First-principles data

crystal & space group & system & functional & enthalpy of formation [eV/atom] \\
\hline
Mg$_3$TaO$_5$ & C2/m & - & DFT-r2SCAN & -2.79 \\
Fe3CoB3 & C2/m & - & DFT-r2SCAN & -0.25 \\
SiSO$_4$ & P1 & - & r2SCAN+rVV10 & -2.02 \\
Co$_4$Al$_3$Ge & Im-3m & - & DFT-r2SCAN & -0.41 \\
AgAlTi$_2$O$_6$ & Immm & - & DFT-r2SCAN & -2.81 \\
MgNpTiO6 & P-1 & - & DFT-r2SCAN & -3.12 \\
Sc2VN3 & P-3m1 & - & DFT-r2SCAN & -1.86 \\
CaAl$_{24}$O$_{36}$ & Amm2 & - & DFT-HSE06 & -3.07 \\
Sr$_3$La$_2$As$_4$ & Cmc2$_1$ & - & DFT-r2SCAN & -1.51 \\
ZnSn$_2$Sb$_2$ & P222 & - & r2SCAN+rVV10 & -0.06 \\
ZrV2S5 & P21/m & - & r2SCAN+rVV10 & -1.41 \\
Be$_3$WMo$_2$N$_6$ & P6$_3$cm & - & DFT-r2SCAN & -0.92 \\
Cu2TiO4 & P2/m & - & DFT-r2SCAN & -1.83 \\
Sc3TiMnP5 & Pm & - & r2SCAN+rVV10 & -1.35 \\
CoSn$_2$O$_6$ & P-1 & - & r2SCAN+U+rVV10 & -1.58 \\
Li$_2$Cr$_3$Si$_3$ & P6$_3$/mcm & - & DFT-r2SCAN & -0.08 \\
(AsF3)(BF3) & P-1 & - & r2SCAN+rVV10 & -2.64 \\
Cu$_2$SnO$_5$ & P2 & - & r2SCAN+rVV10 & -1.04 \\
Cu$_3$WSe$_5$ & Cm & - & r2SCAN+rVV10 & -0.28 \\
CdGa$_2$O$_2$ & Pbca & - & DFT-r2SCAN & -1.27 \\
VAg$_2$As$_2$ & C2/m & - & r2SCAN+rVV10 & -0.22 \\
LiTa27O27 & P4/mmm & - & DFT-r2SCAN & -2.12 \\
La$_2$MgPtSe$_5$ & P2$_1$/c & - & DFT-r2SCAN & -1.67 \\
Co$_2$Ni$_4$B & C2/m & - & DFT-r2SCAN & -0.09 \\
SrAg$_3$GaSe$_4$ & Pnma & - & DFT-r2SCAN & -0.76 \\
Cu5Te2 & R-3m & no spin & r2SCAN+rVV10 & -0.03 \\
Nb$_2$MoTe$_4$ & P-3 & - & r2SCAN+rVV10 & -0.42 \\
ScRuSn$_2$ & Pnma & - & DFT-r2SCAN & -0.46 \\
CuTi$_2$SbO$_6$ & Cmmm & - & r2SCAN+rVV10 & -2.30 \\
Li₃YMn₂Zr₂N₆ & P3m1, No. 156 & - & DFT-r2SCAN & -1.18 \\
Y$_5$AsP$_3$ & Cm & - & DFT-r2SCAN & -1.63 \\
Ba$_{10}$Ir$_3$O$_{18}$(O$_2$) & C2 & - & DFT-PBEsol & -2.08 \\